Within r2SCAN, an In atom (neighbours O at 2.11, 2.16, 2.17 and 2.25 Å; nearest metal Zn at 2.90 Å; 4.98 Å from the defect) with the most spin in its sphere at an O vacancy holding one H (charge 0; as H on metal; the missing O was bonded to 1 In, 1 Ga and 1 Zn; nearest metals Zn at 1.7 Å, In at 2.0 Å, Ga at 2.4 Å, Ga at 3.4 Å and Ga at 3.6 Å) in amorphous InGaZnO4 (cooled at 3 K/ps) (remark: not checked against measurements; a learned potential made the glass; this method's Ga and In couplings were 30 to 70% too small in two measured radicals; the isotropic part lacks core polarization; this form is never the stable one in HSE06) is found to have a ¹¹⁵In isotropic hyperfine coupling constant of 2325 MHz, a ¹¹⁵In HFCC (smallest-magnitude principal component) of 2258 MHz, an intermediate-magnitude principal value of the ¹¹⁵In hyperfine tensor of 2266 MHz and a ¹¹⁵In hyperfine coupling tensor principal component (largest in magnitude) of 2451 MHz.
The etch step (*Si)2SiF2 + HF(g) → (*Si)SiF3 + *SiH (HF breaking the Si-Si back bond; once the site has reacted with 1 HF) on Si(111) with one H on each top Si atom (1.15 nm² cell) was studied in ωB97M-V//r2SCAN+rVV10 (remark: not checked against measurements), where its adsorption energy before reaction (negative if bound) equals -0.25 eV and its reaction energy with the separated reactants as the zero of energy equals -1.30 eV.
the perovskite compound CaTiO₃ ((001) film clamped to the lattice of SrMoO3, space group Pmn21, pseudocubic axes a ≤ b, single domain at 0 K and fixed strain) was studied in LDA (remark: the same calculation in r2SCAN+rVV10 missed its lab check; the cell is polar, so this may be a frozen ferroelectric's response; r2SCAN+rVV10 overestimates undoped CaTiO3's permittivity), where its smallest eigenvalue of the static dielectric tensor equals 33.4, its middle eigenvalue of ε_static equals 41.9 and its largest principal zero-frequency dielectric constant equals 43.1.
The reaction MoCl5 → MoCl4* + Cl* at a full inhibitor layer of trimethoxy(propyl)silane (bound by Si(nPr)(OMe)3 → SiC5H13O2* + CH2O* + ½ H2; 2.0 per nm²), less one molecule per cell, on bare W(110) (1.48 nm² cell, gas at 10 Pa) was studied in transition-state theory on rev-vdW-DF2//r2SCAN+rVV10 (remark: not checked against measurements; from a constrained structure, not a true saddle; its electronic state is in doubt; other bonds change too; the reference layer relaxed to a lower form; with estimated vibrations), where its kB T² d ln k/dT for the reaction from the adsorbed state at 400 °C equals 0.57 eV, its base-10 logarithm of the unimolecular rate constant from the adsorbed state in s⁻¹ at 400 °C equals 9.0 and its log10(r_fwd / s⁻¹) per site at 400 °C, reverse reaction neglected equals 4.1.
Within RPBE//rev-vdW-DF2, CH₃NHCH adsorbed on the Ni(111) surface (remark: the same calculation in rev-vdW-DF2 missed its lab check) is found to have a reaction energy to form it from the gases CH₄, NH₃ and H₂ of 3.01 eV.
An In atom (bonded to 6 O; 3.99 Å from the defect) at an O vacancy (charge 0; the missing O was bonded to 1 Ga and 3 Zn; nearest metals Ga at 1.4 Å, Zn at 1.7 Å, Zn at 2.0 Å, Zn at 2.2 Å and In at 2.9 Å) in amorphous InGaZnO_x (In/Ga/Zn molar ratio 1/1/2) was studied in HSE06 on r2SCAN geometries (remark: such values missed their lab check, which had only other elements; a learned potential made the glass), where its ¹¹⁵In quadrupolar coupling constant C_Q equals -134 MHz.
Within r2SCAN, an arsenic dopant on an oxygen site in m-HfO₂ (on the O site with 4 Hf neighbours at a mean 2.20 Å, net spin 0 μB at charge +3 and 1 μB at charge +2, in a metastable form at charge +2) (remark: it has rearranged away from the named sites; one charge is never the lowest (negative U)) is found to have a mass-weighted lattice relaxation ΔQ between the +3 and +2 charge states of 4.23 amu^½ Å and a peak atomic displacement for the +3/+2 charge-state pair of 0.37 Å.
Within transition-state theory on optB88-vdW//r2SCAN+rVV10, the reaction Hthd → thd* + H* (by O-H scission; Hthd = 2,2,6,6-tetramethyl-3,5-heptanedione (enol)) on clean Ru(0001) (1.57 nm² cell, gas at 10 Pa) (remark: r2SCAN+rVV10 missed its lab check on sticking probabilities; with estimated vibrations) is found to have a base-10 logarithm of the unimolecular rate constant from the adsorbed state in s⁻¹ at 250 °C of 7.6.
Within rev-vdW-DF2, the reaction Ir(EtCp)(cod)* → Ir(cod)* + (EtCp)* on Ir(111) precovered with 5.0 O per nm² (1.61 nm² cell, cod: 1,5-cyclooctadiene) (remark: this method missed its lab check on clean surfaces' barriers; the saddle is mainly another motion than the bond's breaking) is found to have a transition-state energy relative to the adsorbed reactant of 1.10 eV.
Within B2GP-PLYP-D3(BJ)//ωB97X-D3(BJ), gaseous NiF(acac)⁺ (doublet, cation of: (acetylacetonato)fluoronickel) (remark: a ground state's spin is unsure) is found to have an electronic energy of the quartet relative to the doublet of 0.01 eV.
the gas-phase dissociative ionization e⁻ + La(OMe) → La + OCH3⁺ (rearranged) + 2 e⁻ was studied in r2SCAN-D4//ωB97X-D3(BJ) (remark: not checked against measurements; an atom's spin-orbit lowering may be too small), where its Eth (thermochemical, 0 K) equals 12.10 eV.
Within rev-vdW-DF2, Al(C2H5)2Cp adsorbed on Al-terminated Al3Ti(110) (remark: this method missed its lab check) is found to have a formation energy (against Al(C2H5)2Cp(g)) of -1.11 eV and a formation energy referenced to solid Al and gas-phase CH₄ and H₂ of 7.52 eV.